DFT results

tetragonal Au₂Ti in I4/mmm, No. 139
functional: PBEsol
density of electronic states g(E) within roughly 0.2 eV on either side of the Fermi level: 0.605 states/eV per atom
Fermi velocity averaged over the Fermi surface: 2.052 10⁵ m/s
near-EF spin polarization: 31.25 %
largest local magnetic moment (spin contribution): 0.227 μB

monoclinic Pt₂SnSe₆ in C2/m, No. 12
functional: PBE
remark: doubtful
density of electronic states g(E) within roughly 0.2 eV on either side of the Fermi level: 0.119 states/eV per atom

orthorhombic ZnAgCa₂ in Amm2, No. 38, (010) surface plane, 8.1 Å thick film
functional: PBEsol
density of electronic states g(E) within roughly 0.2 eV on either side of the Fermi level: 0.769 states/eV per atom

Ru (ruthenium), (0001) surface plane, 10.7 Å thick film
functional: LDA+SOC
density of electronic states g(E) within roughly 0.2 eV on either side of the Fermi level: 1.208 states/eV per atom

trigonal NbTiBa₂S₆ in P3̄m1, No. 164, (101̄0) surface plane, 17.5 Å thick film
functional: PBEsol
density of electronic states g(E) within roughly 0.2 eV on either side of the Fermi level: 0.108 states/eV per atom

CuSnO2 in P4mm, sheet, 3 layers
functional: PBE+D3(BJ)
remark: doubtful
density of electronic states g(E) within roughly 0.2 eV on either side of the Fermi level: 0.381 states/eV per atom

hexagonal GaTlSeTe in P6₃mc, No. 186, sheet, 1 ML
functional: LDA
density of electronic states g(E) within roughly 0.2 eV on either side of the Fermi level: 0.097 states/eV per atom

rutile chromium dioxide, (100) surface plane, 8.9 Å thick film
functional: PBE
density of electronic states g(E) within roughly 0.2 eV on either side of the Fermi level: 0.384 states/eV per atom
near-EF spin polarization: 100 %
largest local magnetic moment (spin contribution): 2.250 μB